PBEsol ΔSCF on r2SCAN+rVV10 geometries gives a surface Hf atom (bonded to 6 O, and to O of the adsorbate; 3.1 Å below the adsorbate-free surface's top heavy atom) beside the adsorbed product of the step O-HfCl3* + H2O → O-HfCl2(OH)* + HCl (earlier: HfCl4 binds at O-H and loses Cl as HCl) on a-HfO2 (6.7 OH/nm²) (θ = 0.84 nm⁻²) (remark: its lab check passed, but had no case like this; one small patch, and a learned potential made the glass; the product may have lower forms; less sure for a transition metal in a compound) a Hf 4f7/2 core-level shift with respect to the substrate line of 0.55 eV.